* guanajuatite (Bi2Se3), uniaxial strain ε = +0.75% along [010]: GFN1-xTB (tight binding) (remark: doubtful: it relaxed to a cell whose proportions differ from the given one's by over 8%) elastic strain energy 0.273 meV/atom, longitudinal stress in uniaxial tension (+) or compression (−) 0.462 GPa
* triclinic TiZrSi4 in P-1, +3% [100]/[010] shear strain: PET-OMAD-S (machine-learned potential) elastic strain energy 2.982 meV/atom, shear component of the stress tensor 2.070 GPa
* rhombohedral Bi2Au3KRb2 in R-3m, +4.5% [0001]/[11-20] shear strain: PET-OMat-S (machine-learned potential) elastic strain energy 1.436 meV/atom, shear component of the stress tensor 0.275 GPa
* orthorhombic GeSi2O6 in C222, under biaxial strain of -1.6% in the (001) plane: PET-OMAD-S (machine-learned potential) elastic strain energy 2.549 meV/atom, mean in-plane stress σ∥ (positive = tensile) -1.751 GPa
* PrVOSe2 in C2/m, -1% biaxial strain in the (001) plane: PET-OMat-S (machine-learned potential) elastic strain energy 2.096 meV/atom, mean in-plane stress σ∥ (positive = tensile) -1.736 GPa
* trigonal SnHfSe4 in P-3m1, +2% biaxial strain parallel to (0001), zero out-of-plane strain: LDA elastic strain energy 8.358 meV/atom, mean in-plane stress σ∥ (positive = tensile) 2.769 GPa
* hexagonal Co3Si in P63/mmc, ε = +3% along [1-100], all other strain components zero: MACE-MPA-0 (machine-learned potential) elastic strain energy 8.293 meV/atom, longitudinal stress in uniaxial tension (+) or compression (−) 7.972 GPa
* CdPb4Se5 in I4/mmm, +2% biaxial strain in the (110) plane: PBEsol elastic strain energy 8.846 meV/atom, mean in-plane stress σ∥ (positive = tensile) 2.415 GPa
* monoclinic Zn7MgO8 in Cm, under biaxial strain of -0.8% in the (100) plane: rigid-ion Morse (force field) elastic strain energy 0.854 meV/atom, mean in-plane stress σ∥ (positive = tensile) -1.473 GPa
* rhombohedral AgF2H in R-3m, +2% biaxial strain parallel to (0001), zero out-of-plane strain: rSCAN elastic strain energy 1.963 meV/atom, mean in-plane stress σ∥ (positive = tensile) 1.654 GPa
* monoclinic HgZnCu4Ge2S2Se6 in Cm, +3% biaxial strain parallel to (001), zero out-of-plane strain: SevenNet-l3i5+D3(BJ) (machine-learned potential) elastic strain energy 16.75 meV/atom, mean in-plane stress σ∥ (positive = tensile) 3.905 GPa
* orthorhombic NbCs3O4 in Imm2, +1.5% biaxial strain parallel to (001), zero out-of-plane strain: vdW-DF elastic strain energy 2.039 meV/atom, mean in-plane stress σ∥ (positive = tensile) 0.694 GPa